Relaxed structures from a DFT study of these cases:
- interstitial C in Al3Zr (I4/mmm)
- interstitial C next to a vacancy of Zr in Al3Zr (I4/mmm)
- interstitial C next to a vacancy of Al in Al3Zr (I4/mmm)
- off-center C on Al's site in Al3Zr (I4/mmm)

They can include metastable forms and reference structures, such as a clean host or a free molecule. Learned potentials proposed many of the starting structures, and made any amorphous part.

A periodic cell (Al150CZr50), relaxed in r2SCAN:
201
Lattice="10.0055 -10.0055 -8.6106 10.0055 10.0055 8.6106 -10.0055 -10.0055 8.6106" pbc="T T T"
Al 7.989 -7.989 -6.394
Al 5.991 -12.012 -4.292
Al 7.967 -10.005 -4.253
Al 5.991 -7.999 -4.292
Al 10.005 -7.967 -4.253
Al 7.999 -5.991 -4.292
Al 12.012 -5.991 -4.292
Al 6.001 -6.001 -2.155
Al 5.995 -10.005 -2.146
Al 10.005 -5.995 -2.146
Zr 3.997 -12.008 -2.044
Zr 3.997 -8.003 -2.044
Zr 8 -8 -2.033
Zr 4.004 -4.004 -2.049
Zr 8.003 -3.997 -2.044
Zr 12.008 -3.997 -2.044
Al 0 -17.988 0
Al 2.009 -16.026 0
Al 0 -14.026 0
Al 3.998 -14.01 0
Al 1.998 -12.011 0
Al 5.997 -12.01 0
Al 0 -10.005 0
Al 3.991 -10.005 0
Al 8.002 -10.005 0
Al 1.998 -8 0
Al 5.997 -8.001 0
Al 10.005 -8.002 0
Al 0 -5.985 0
Al 3.998 -6.001 0
Al 8.001 -5.997 0
Al 12.01 -5.997 0
Al 2.009 -3.985 0
Al 6.001 -3.998 0
Al 10.005 -3.991 0
Al 14.01 -3.998 0
Al 0 -2.023 0
Al 3.985 -2.009 0
Al 8 -1.998 0
Al 12.011 -1.998 0
Al 16.026 -2.009 0
C 0 0 0
Al 2.023 0 0
Al 5.985 0 0
Al 10.005 0 0
Al 14.026 0 0
Al 17.988 0 0
Zr 0 -12.013 2.045
Zr 3.997 -12.008 2.044
Zr 0 -7.998 2.045
Zr 3.997 -8.003 2.044
Zr 8 -8 2.033
Zr 4.004 -4.004 2.049
Zr 8.003 -3.997 2.044
Zr 12.008 -3.997 2.044
Zr 7.998 0 2.045
Zr 12.013 0 2.045
Zr 0 -16.023 2.057
Al 5.995 -10.005 2.146
Al 10.005 -5.995 2.146
Zr 0 -3.988 2.057
Zr 3.988 0 2.057
Zr 16.023 0 2.057
Al -1.999 -14.013 2.16
Al 1.999 -14.013 2.16
Al -1.997 -10.005 2.161
Al 1.997 -10.005 2.161
Al -1.999 -5.998 2.16
Al 1.999 -5.998 2.16
Al 6.001 -6.001 2.155
Al -2.016 -2.016 2.217
Al 2.016 -2.016 2.217
Al 5.998 -1.999 2.16
Al 10.005 -1.997 2.161
Al 14.013 -1.999 2.16
Zr 0 0 2.179
Al 2.016 2.016 2.217
Al 5.998 1.999 2.16
Al 10.005 1.997 2.161
Al 14.013 1.999 2.16
Al -4.001 -14.007 4.305
Al 0 -14.006 4.31
Al 4.001 -14.007 4.305
Al -2 -12.006 4.305
Al 2 -12.006 4.305
Al 5.991 -12.012 4.292
Al -4 -10.005 4.301
Al 0 -10.005 4.305
Al 4 -10.005 4.301
Al 7.967 -10.005 4.253
Al -2 -8.005 4.305
Al 2 -8.005 4.305
Al 5.991 -7.999 4.292
Al 10.005 -7.967 4.253
Al -4.001 -6.004 4.305
Al 0 -6.005 4.31
Al 4.001 -6.004 4.305
Al 7.999 -5.991 4.292
Al 12.012 -5.991 4.292
Al -2.007 -4.014 4.319
Al 2.007 -4.014 4.319
Al 6.004 -4.001 4.305
Al 10.005 -4 4.301
Al 14.007 -4.001 4.305
Al 4.014 -2.007 4.319
Al 8.005 -2 4.305
Al 12.006 -2 4.305
Al 6.005 0 4.31
Al 10.005 0 4.305
Al 14.006 0 4.31
Al 4.014 2.007 4.319
Al 8.005 2 4.305
Al 12.006 2 4.305
Al 6.004 4.001 4.305
Al 10.005 4 4.301
Al 14.007 4.001 4.305
Al 0 -2.038 4.358
Al 2.038 0 4.358
Al 0 -12.002 6.45
Al 0 -8.009 6.45
Al 7.989 -7.989 6.394
Al 8.009 0 6.45
Al 12.002 0 6.45
Al -4.007 -12.004 6.451
Al 4.007 -12.004 6.451
Al -4.007 -8.007 6.451
Al 4.007 -8.007 6.451
Al -4.005 -4.005 6.455
Al 0 -4.011 6.465
Al 4.005 -4.005 6.455
Al 8.007 -4.007 6.451
Al 12.004 -4.007 6.451
Al 0 0 6.459
Al 4.011 0 6.465
Al 4.005 4.005 6.455
Al 8.007 4.007 6.451
Al 12.004 4.007 6.451
Zr -6.018 -10.005 6.554
Zr -2.007 -10.005 6.566
Zr 2.007 -10.005 6.566
Zr 6.018 -10.005 6.554
Zr -6.002 -6.002 6.561
Zr -2.003 -6.008 6.566
Zr 2.003 -6.008 6.566
Zr 6.002 -6.002 6.561
Zr 10.005 -6.018 6.554
Zr -2.006 -2.006 6.578
Zr 2.006 -2.006 6.578
Zr 6.008 -2.003 6.566
Zr 10.005 -2.007 6.566
Zr 2.006 2.006 6.578
Zr 6.008 2.003 6.566
Zr 10.005 2.007 6.566
Zr 6.002 6.002 6.561
Zr 10.005 6.018 6.554
Al -6.021 -7.996 8.611
Al -2.006 -8.008 8.611
Al 2.006 -8.008 8.611
Al 6.021 -7.996 8.611
Al -4.004 -6.007 8.611
Al 0 -6.015 8.611
Al 4.004 -6.007 8.611
Al 7.996 -6.021 8.611
Al -2.004 -4.009 8.611
Al 2.004 -4.009 8.611
Al 6.007 -4.004 8.611
Al 0 -2.004 8.611
Al 4.009 -2.004 8.611
Al 8.008 -2.006 8.611
Al 2.004 0 8.611
Al 6.015 0 8.611
Al 4.009 2.004 8.611
Al 8.008 2.006 8.611
Al 6.007 4.004 8.611
Al 7.996 6.021 8.611
Zr -2.006 -2.006 10.643
Zr 2.006 -2.006 10.643
Zr 2.006 2.006 10.643
Zr -6.002 -6.002 10.66
Zr -2.003 -6.008 10.655
Zr 2.003 -6.008 10.655
Zr 6.002 -6.002 10.66
Zr 6.008 -2.003 10.655
Zr 6.008 2.003 10.655
Zr 6.002 6.002 10.66
Al -4.005 -4.005 10.766
Al 0 -4.011 10.757
Al 4.005 -4.005 10.766
Al 0 0 10.763
Al 4.011 0 10.757
Al 4.005 4.005 10.766
Al -2.007 -4.014 12.902
Al 2.007 -4.014 12.902
Al 0 -2.038 12.863
Al 4.014 -2.007 12.902
Al 2.038 0 12.863
Al 4.014 2.007 12.902
Al -2.016 -2.016 15.005
Al 2.016 -2.016 15.005
Zr 0 0 15.042
Al 2.016 2.016 15.005

A periodic cell (Al150CZr50), relaxed in r2SCAN:
201
Lattice="10.0055 -10.0055 -8.6106 10.0055 10.0055 8.6106 -10.0055 -10.0055 8.6106" pbc="T T T"
Al 8.012 -8.016 -6.453
Al 5.998 -12.007 -4.306
Al 8.005 -10.013 -4.3
Al 6.01 -8.013 -4.304
Al 10.005 -8.012 -4.3
Al 8.012 -6.012 -4.301
Al 11.999 -6.012 -4.301
Al 5.994 -14.005 -2.168
Al 5.994 -10.008 -2.168
Al 6.007 -6.007 -2.155
Al 10.005 -6.008 -2.157
Zr 3.987 -12.007 -2.056
Zr 3.997 -16.012 -2.048
Zr 8.002 -12.007 -2.029
Zr 3.997 -8.002 -2.048
Zr 8.003 -8.01 -2.04
Zr 4.015 -4.004 -2.042
Zr 8.008 -4.005 -2.041
Zr 12.003 -4.005 -2.041
Zr 15.996 -4.004 -2.042
Al 1.993 -16.017 -0.005
Al 0 -14.013 -0.002
Al 3.98 -14.014 -0.003
Al 1.991 -12.007 -0.002
Al 5.95 -12.007 -0.033
Al 0 -10 -0.002
Al 3.98 -9.999 -0.003
Al 7.97 -10.002 -0.003
Al 1.993 -7.996 -0.005
Al 5.99 -7.997 0.001
Al 10.005 -8.029 -0.002
Al 3.998 -5.998 -0.002
Al 8.003 -6.009 0.002
Al 12.008 -6.009 0.002
Al 1.998 -3.996 -0.006
Al 6.007 -4.004 0.004
Al 10.005 -4.006 0
Al 14.004 -4.004 0.004
Al 4.005 -2.001 0.002
Al 8.008 -2.001 0.003
Al 12.003 -2.001 0.003
Al 16.006 -2.001 0.002
Al 1.998 -0.006 -0.006
Al 6.007 0.002 0.004
Al 14.004 0.002 0.004
Al 18.013 -0.006 -0.006
Zr 0 -16.018 2.047
Zr 3.98 -16.027 2.045
Zr 0 -12.007 2.047
Zr 3.99 -12.007 2.048
Zr 0 -7.995 2.047
Zr 3.98 -7.986 2.045
Zr 7.992 -8.012 2.048
Zr 0 -3.995 2.048
Zr 4 -3.999 2.047
Zr 8.007 -4.008 2.045
Zr 12.004 -4.008 2.045
Zr 0 -0.008 2.048
Zr 4 -0.003 2.047
Zr 8.007 0.006 2.045
Zr 12.004 0.006 2.045
Zr 16.011 -0.003 2.047
Zr 7.847 -12.007 2.059
Al 5.939 -14.052 2.156
Al -1.99 -14.014 2.162
Al 1.99 -14.014 2.162
Al -1.99 -9.999 2.162
Al 1.99 -9.999 2.162
Al 5.939 -9.962 2.156
Al 10.005 -9.991 2.176
Al -1.993 -5.992 2.158
Al 1.993 -5.992 2.158
Al 5.997 -5.999 2.163
Al 10.005 -6.02 2.162
Al -2.001 -2.001 2.156
Al 2.001 -2.001 2.156
Al 6.006 -2.001 2.164
Al 10.005 -2.001 2.16
Al 14.004 -2.001 2.164
Al 1.993 1.99 2.158
Al 5.997 1.997 2.163
Al 10.005 2.018 2.162
Al 14.014 1.997 2.163
Al -3.98 -14.019 4.311
Al 0 -14.012 4.309
Al 3.98 -14.019 4.311
Al -1.995 -12.007 4.309
Al 1.995 -12.007 4.309
Al 5.952 -12.007 4.326
Al -3.98 -9.994 4.311
Al 0 -10.001 4.309
Al 3.98 -9.994 4.311
Al 7.941 -9.987 4.324
Al -1.994 -7.996 4.31
Al 1.994 -7.996 4.31
Al 5.984 -7.992 4.307
Al 10.005 -8.006 4.3
Al -3.996 -5.995 4.307
Al 0 -5.996 4.311
Al 3.996 -5.995 4.307
Al 8.003 -6.008 4.304
Al 12.008 -6.008 4.304
Al -2.001 -3.995 4.311
Al 2.001 -3.995 4.311
Al 6.007 -4.003 4.302
Al 10.005 -4.008 4.302
Al 14.004 -4.003 4.302
Al 0 -2.001 4.315
Al 4.008 -2.001 4.304
Al 8.01 -2.001 4.302
Al 12.001 -2.001 4.302
Al 2.001 -0.007 4.311
Al 6.007 0.001 4.302
Al 10.005 0.006 4.302
Al 14.004 0.001 4.302
Al 3.996 1.993 4.307
Al 8.003 2.006 4.304
Al 12.008 2.006 4.304
Al 5.984 3.989 4.307
Al 10.005 4.004 4.3
Al 14.026 3.989 4.307
Al 8.003 -8.011 6.447
Al 4.011 -3.999 6.442
Al 8.011 -4.006 6.446
Al 12 -4.006 6.446
Al 4.011 -0.003 6.442
Al 8.011 0.004 6.446
Al 12 0.004 6.446
Al 8.003 4.008 6.447
Al 12.008 4.008 6.447
Al -3.991 -12.007 6.456
Al 0 -12.007 6.451
Al 3.991 -12.007 6.456
Al 7.982 -12.007 6.451
Al -3.998 -8.001 6.456
Al 0 -7.999 6.454
Al 3.998 -8.001 6.456
Al 0 -4.004 6.464
Al 0 0.001 6.464
Al 3.998 3.999 6.456
Zr 10.005 6.021 6.526
Zr -5.991 -10.003 6.569
Zr -1.997 -10.002 6.57
Zr 1.997 -10.002 6.57
Zr 5.991 -10.003 6.569
Zr -2.002 -5.998 6.571
Zr 2.002 -5.998 6.571
Zr 6.008 -6.006 6.562
Zr 10.005 -6.01 6.56
Zr 2.004 -2.001 6.581
Zr 6.018 -2.001 6.555
Zr 10.005 -2.001 6.56
Zr 2.002 1.996 6.571
Zr 6.008 2.004 6.562
Zr 10.005 2.008 6.56
Al 0 -10.002 8.61
Al -6.008 -8.01 8.609
Al -2.002 -7.999 8.613
Al 2.002 -7.999 8.613
Al 6.008 -8.01 8.609
Al 10.005 -8.018 8.602
Al -4.016 -6.011 8.612
Al 0 -5.979 8.609
Al 4.016 -6.011 8.612
Al 8.012 -6.012 8.606
Al -2.036 -4.005 8.608
Al 2.036 -4.005 8.608
Al 6.026 -4.009 8.608
Al 4.056 -2.001 8.577
Al 8.014 -2.001 8.608
Al 2.036 0.003 8.608
Al 6.026 0.007 8.608
Al 4.016 2.009 8.612
Al 8.012 2.009 8.606
Al 6.008 4.008 8.609
Al 10.005 4.016 8.602
Al 8.007 6.009 8.604
Al 10.005 8.004 8.599
Al 0 -2.001 8.669
Zr -2.013 -5.995 10.659
Zr 2.013 -5.995 10.659
Zr 6.025 -6.021 10.655
Zr 2.159 -2.001 10.669
Zr 6.015 -2.001 10.658
Zr 2.013 1.993 10.659
Zr 6.025 2.019 10.655
Zr 6.005 6.007 10.658
Al 0 -4.017 10.787
Al 4.066 -4.046 10.766
C 0 -2.001 10.8
Al 4.066 0.044 10.766
Al 4.008 4.007 10.774
Al -2.064 -4.021 12.934
Al 2.064 -4.021 12.934
Al 0 -2.001 12.937
Al 4.053 -2.001 12.936
Al 2.064 0.019 12.934
Al 4.021 2.014 12.917
Al 2.024 -2.001 15.062
Zr 0 -0.018 15.137
Al 2.003 1.995 15.057

A periodic cell (Al150CZr49), relaxed in r2SCAN:
200
Lattice="10.0055 -10.0055 -8.6106 10.0055 10.0055 8.6106 -10.0055 -10.0055 8.6106" pbc="T T T"
Al 8.004 -12.003 -6.461
Al 8.004 -8.002 -6.45
Al 6 -12.005 -4.31
Al 8.004 -10 -4.309
Al 6.005 -8.004 -4.306
Al 10.004 -8.004 -4.306
Al 8.004 -6.004 -4.302
Al 12.01 -6.004 -4.304
Al 6.008 -10.015 -2.153
Al 6.006 -6.007 -2.157
Al 10.003 -6.007 -2.157
Al 6.005 -13.987 -2.13
Zr 3.99 -12.001 -2.055
Zr 4.013 -15.994 -2.031
Zr 8.004 -12.003 -2.049
Zr 4.009 -8.008 -2.037
Zr 8.004 -8.008 -2.048
Zr 12 -8.008 -2.037
Zr 4.006 -4.005 -2.044
Zr 8.004 -4.004 -2.045
Zr 12.003 -4.005 -2.044
Al 0.006 -18.003 0.001
Al 2.012 -16.001 0.007
Al 0.002 -14.005 -0.001
Al 4.032 -13.983 0.004
Al 1.998 -12.003 -0.007
Al 6.018 -11.97 0.013
Al 8.004 -10.07 0.044
Al -0.003 -10.003 0.002
Al 4.006 -10.008 0.002
Al 2.002 -8 0.003
Al 6.016 -8.029 0.009
Al 9.993 -8.029 0.009
Al 4.004 -6.009 0.003
Al 8.004 -6.013 -0.002
Al 12.005 -6.009 0.003
Al 1.994 -4.003 -0.014
Al 6.003 -4.008 0
Al 10.006 -4.008 0
Al 14.015 -4.003 -0.014
Al 4.002 -2.006 -0.003
Al 8.004 -2.01 0.001
Al 12.007 -2.006 -0.003
Al 16.01 -2.001 -0.016
Al 6.004 -0.009 0.002
Al 10.004 -0.009 0.002
Zr 0.005 -16.005 2.044
Zr 0.005 -12.004 2.045
Zr 3.974 -11.979 2.048
Zr -0.006 -7.997 2.046
Zr 4.011 -8.015 2.047
Zr 8.004 -8.011 2.048
Zr -0.004 -4.001 2.036
Zr 4 -4.005 2.044
Zr 8.004 -4.009 2.044
Zr 12.009 -4.005 2.044
Zr 0 0 2.036
Zr 3.995 -0.012 2.041
Zr 8.004 -0.006 2.047
Zr 12.014 -0.012 2.041
Zr 16.008 0 2.036
Al 6.101 -10.119 2.149
Al -2.001 -14.005 2.163
Al 2.012 -14.005 2.163
Al 6.044 -13.851 2.165
Al -2.001 -10.004 2.166
Al 1.994 -9.99 2.165
Al -2.001 -5.997 2.152
Al 2.003 -6.005 2.156
Al 6.001 -6.013 2.167
Al 10.007 -6.013 2.167
Al 1.996 -2.005 2.155
Al 6.001 -2.012 2.165
Al 10.008 -2.012 2.165
Al 14.013 -2.005 2.155
Al 2.006 2.006 2.166
Al 5.977 1.965 2.156
Al 10.031 1.965 2.156
Al 14.003 2.006 2.166
Al -4.004 -14.008 4.307
Al 0.002 -14.008 4.307
Al 4.001 -14.007 4.29
Al -2.001 -12.007 4.305
Al 2 -12.001 4.314
Al 5.926 -11.939 4.321
Al -3.998 -10 4.309
Al -0.004 -10 4.309
Al 3.979 -9.973 4.308
Al 8.004 -9.977 4.297
Al -2.001 -7.999 4.308
Al 1.989 -7.993 4.311
Al 5.993 -8.006 4.299
Al 10.016 -8.006 4.299
Al -3.993 -5.994 4.313
Al -0.009 -5.994 4.313
Al 3.999 -6.001 4.31
Al 8.004 -6.006 4.311
Al 12.01 -6.001 4.31
Al -2.001 -3.999 4.311
Al 1.998 -4.001 4.306
Al 6.001 -4.006 4.308
Al 10.007 -4.006 4.308
Al 14.011 -4.001 4.306
Al 0.003 -2 4.3
Al 3.997 -2.004 4.308
Al 8.004 -2.006 4.309
Al 12.011 -2.004 4.308
Al 1.998 -0.002 4.302
Al 5.997 -0.014 4.307
Al 10.012 -0.014 4.307
Al 14.011 -0.002 4.302
Al 3.997 1.994 4.304
Al 8.004 1.968 4.314
Al 12.012 1.994 4.304
Al 5.992 3.961 4.307
Al 10.017 3.961 4.307
Al 14.005 4.001 4.306
Al -4.001 -12.009 6.448
Al -0.001 -12.009 6.448
Al 3.996 -11.998 6.43
Al 8.004 -11.981 6.379
Al 8.004 -7.997 6.427
Al 8.004 -4.002 6.45
Al 8.004 -0.002 6.447
Al 4.007 4.004 6.444
Al 8.004 3.991 6.405
Al 12.002 4.004 6.444
Al -3.991 -7.994 6.453
Al -0.011 -7.994 6.453
Al 3.993 -7.996 6.461
Al -0.001 -3.981 6.481
Al 4.002 -3.999 6.453
Al 12.007 -3.999 6.453
Al -0.005 -0.009 6.458
Al 4.004 0.001 6.452
Al 12.005 0.001 6.452
Zr 6.019 6.014 6.514
Zr 9.99 6.014 6.514
Zr -5.991 -9.998 6.574
Zr -2.001 -10.009 6.564
Zr 1.989 -9.998 6.574
Zr 5.997 -9.991 6.568
Zr 10.012 -9.991 6.568
Zr -2.001 -5.984 6.591
Zr 1.99 -5.989 6.58
Zr 5.999 -5.999 6.572
Zr 10.009 -5.999 6.572
Zr 2.013 -1.995 6.555
Zr 6.005 -2.001 6.567
Zr 10.003 -2.001 6.567
Zr 6.001 1.996 6.567
Zr 10.008 1.996 6.567
Al -8.001 -10.003 8.608
Al 3.999 -10.003 8.608
Al 8.004 -10 8.605
Al -5.999 -7.998 8.62
Al -2.001 -8.028 8.595
Al 1.996 -7.998 8.62
Al 5.997 -7.997 8.612
Al -3.986 -5.993 8.623
Al -0.016 -5.993 8.623
Al 3.991 -5.996 8.617
Al 8.004 -5.999 8.612
Al 1.971 -3.977 8.615
Al 6.002 -3.999 8.61
Al -0.015 -1.965 8.623
Al 4.006 -1.998 8.603
Al 8.004 -2 8.613
Al 1.997 -0.002 8.613
Al 6.006 0.002 8.612
Al 4.001 2.005 8.614
Al 8.004 2.008 8.608
Al 6.006 4.009 8.597
Al 10.003 4.009 8.597
Al 8.004 6.005 8.584
Al 10.004 8.004 8.595
Al -2.001 -3.86 8.754
Zr 6.007 6.004 10.647
Zr -2.001 -6.099 10.671
Zr -5.978 -5.988 10.659
Zr 1.976 -5.988 10.659
Zr 5.999 -5.999 10.655
Zr 2.03 -1.974 10.659
Zr 5.998 -1.999 10.655
Zr 1.993 1.991 10.657
Zr 6.009 2.009 10.656
Al 3.991 -4 10.774
C -2.001 -3.826 10.819
Al -0.041 -3.846 10.775
Al -0.097 -0.113 10.76
Al 4.01 0.015 10.776
Al 4 4 10.767
Al -2.001 -3.973 12.869
Al 2.002 -4.001 12.901
Al 4.004 -1.995 12.924
Al 0.077 -1.934 12.932
Al 2.024 0.032 12.918
Al 4.014 2.012 12.921
Al 2.007 -1.992 15.041
Al 2.01 2.009 15.072

A periodic cell (Al150CZr49), relaxed in r2SCAN:
200
Lattice="10.0055 -10.0055 -8.6106 10.0055 10.0055 8.6106 -10.0055 -10.0055 8.6106" pbc="T T T"
Al 8.004 -8.002 -6.46
Al 5.983 -12.007 -4.344
Al 8.004 -9.985 -4.344
Al 6.004 -8.003 -4.311
Al 10.005 -8.003 -4.311
Al 8.004 -6.009 -4.303
Al 12 -6.007 -4.301
Al 6.003 -10.005 -2.184
Al 6.009 -6.015 -2.153
Al 10 -6.015 -2.153
Zr 4.028 -12.007 -2.04
Zr 4.01 -8.012 -2.034
Zr 8.004 -8.03 -2.04
Zr 4.01 -4.006 -2.041
Zr 8.004 -4.009 -2.04
Zr 11.999 -4.006 -2.041
Al 2.004 -16.005 0.005
Al 0.005 -14.006 0.004
Al 4.031 -14.005 0.019
Al 2.017 -12.007 0.001
Al 0.005 -10.007 0.004
Al 4.031 -10.008 0.019
Al 2.004 -8.009 0.005
Al 6.006 -8.033 0.019
Al 10.003 -8.033 0.019
Al 4.006 -6.007 0.005
Al 8.004 -6.02 0.001
Al 12.002 -6.007 0.005
Al 2.005 -4.004 -0.007
Al 6.005 -4.007 0.004
Al 10.003 -4.007 0.004
Al 14.004 -4.004 -0.007
Al 4.009 -2.001 -0.002
Al 8.004 -2.001 0.004
Al 12 -2.001 -0.002
Al 16.007 -2.001 -0.015
Al 6.005 0.005 0.004
Al 10.003 0.005 0.004
Al 6.033 -12.007 0.099
Al 8.004 -10.036 0.099
Zr -0.003 -16.009 2.045
Zr 0.008 -12.007 2.046
Zr -0.003 -8.004 2.045
Zr 0.003 -4.005 2.025
Zr 4.002 -3.999 2.045
Zr 8.004 -4.01 2.046
Zr 12.007 -3.999 2.045
Zr 0.003 0.003 2.025
Zr 4.002 -0.003 2.045
Zr 8.004 0.008 2.046
Zr 12.007 -0.003 2.045
Zr 16.006 0.003 2.025
Zr 3.994 -12.007 2.061
Zr 4 -8.002 2.053
Zr 8.004 -7.996 2.061
Al -2.001 -2.001 2.146
Al -2.001 -14.005 2.165
Al 2.003 -14.013 2.165
Al 6.065 -10.067 2.217
Al -2.001 -10.008 2.165
Al 2.003 -10 2.165
Al -2.001 -6.005 2.15
Al 2.003 -6.005 2.155
Al 5.998 -6.005 2.165
Al 10.011 -6.005 2.165
Al 2.003 -2.001 2.15
Al 6.006 -2.001 2.165
Al 10.003 -2.001 2.165
Al 14.006 -2.001 2.15
Al 2.003 2.003 2.155
Al 5.998 2.003 2.165
Al 10.011 2.003 2.165
Al 14.006 2.003 2.155
Al -4 -14.011 4.309
Al -0.002 -14.011 4.309
Al 3.993 -14.02 4.304
Al -2.001 -12.007 4.308
Al 1.999 -12.007 4.313
Al 5.984 -12.007 4.292
Al -4 -10.002 4.309
Al -0.002 -10.002 4.309
Al 3.993 -9.993 4.304
Al 8.004 -9.986 4.292
Al -2.001 -7.999 4.308
Al 1.994 -8.001 4.31
Al 5.991 -7.996 4.304
Al 10.018 -7.996 4.304
Al -4.002 -6.005 4.299
Al -0.001 -6.005 4.299
Al 3.998 -5.996 4.31
Al 8.004 -6.001 4.313
Al 12.01 -5.996 4.31
Al -2.001 -4.023 4.267
Al 2.003 -4.002 4.299
Al 6 -4 4.309
Al 10.009 -4 4.309
Al 14.006 -4.002 4.299
Al 0.02 -2.001 4.267
Al 3.997 -2.001 4.308
Al 8.004 -2.001 4.308
Al 12.012 -2.001 4.308
Al 2.003 -0.001 4.299
Al 6 -0.002 4.309
Al 10.009 -0.002 4.309
Al 14.006 -0.001 4.299
Al 3.998 1.994 4.31
Al 8.004 1.999 4.313
Al 12.01 1.994 4.31
Al 5.991 3.993 4.304
Al 10.018 3.993 4.304
Al 14.015 3.998 4.31
Al 3.997 -12.007 6.426
Al 8.004 -8 6.426
Al -4.002 -4.002 6.426
Al 0 -4.002 6.426
Al 0 0 6.426
Al 8.004 3.997 6.426
Al -3.998 -12.007 6.451
Al -0.004 -12.007 6.451
Al -3.996 -7.993 6.458
Al -0.006 -7.993 6.458
Al 3.999 -8.001 6.458
Al 3.991 -3.996 6.458
Al 8.004 -3.998 6.451
Al 12.018 -3.996 6.458
Zr -2.001 -2.001 6.466
Al 3.991 -0.006 6.458
Al 8.004 -0.004 6.451
Al 12.018 -0.006 6.458
Al 3.999 3.999 6.458
Al 12.01 3.999 6.458
Zr -5.996 -10.002 6.57
Zr -2.001 -9.999 6.571
Zr 1.993 -10.002 6.57
Zr 6.006 -10.008 6.554
Zr -5.996 -5.996 6.577
Zr -2.001 -5.978 6.571
Zr 1.993 -5.996 6.577
Zr 5.999 -5.996 6.57
Zr 10.009 -5.996 6.57
Zr 1.975 -2.001 6.571
Zr 5.997 -2.001 6.571
Zr 10.012 -2.001 6.571
Zr 1.993 1.993 6.577
Zr 5.999 1.993 6.57
Zr 10.009 1.993 6.57
Zr 6.006 6.006 6.554
Zr 10.003 6.006 6.554
Al -8.001 -10.004 8.603
Al 3.999 -10.004 8.603
Al 8.004 -10.003 8.595
Al -5.999 -8.001 8.616
Al -2.001 -7.988 8.612
Al 1.997 -8.001 8.616
Al 6.002 -8.001 8.603
Al 10.007 -8.001 8.603
Al -4 -5.975 8.63
Al -0.002 -5.975 8.63
Al 3.999 -5.999 8.616
Al 8.004 -5.996 8.609
Al 1.972 -4 8.63
Al 5.999 -4 8.614
Al 3.986 -2.001 8.612
Al 8.004 -2.001 8.614
Al 1.972 -0.002 8.63
Al 5.999 -0.002 8.614
Al 3.999 1.997 8.616
Al 8.004 1.994 8.609
Al 6.002 3.999 8.603
Al 10.007 3.999 8.603
Al 8.004 6.001 8.595
Al 10.008 8.004 8.595
Al -2.001 -3.972 8.71
C -2.001 -2.001 8.746
Al -0.03 -2.001 8.71
Zr 6.001 6.001 10.636
Zr -6.006 -6.006 10.664
Zr -2.001 -6.012 10.672
Zr 2.003 -6.006 10.664
Zr 6.006 -6.003 10.656
Zr 2.009 -2.001 10.672
Zr 5.996 -2.001 10.656
Zr 2.003 2.003 10.664
Zr 6.006 2.001 10.656
Al 4 -4.008 10.775
Al -3.941 -3.941 10.828
Al -0.062 -3.941 10.828
Al -0.062 -0.062 10.828
Al 4 0.005 10.775
Al 4 4 10.766
Al -2.001 -4.021 12.902
Al 2.01 -4.015 12.915
Al 0.019 -2.001 12.902
Al 4.004 -2.001 12.924
Al 2.01 0.013 12.915
Al 4.009 2.005 12.921
Al -2.001 -2.001 14.991
Al 2.006 -2.001 15.036
Al 2.004 2.004 15.068
Zr -0.002 -0.002 15.164
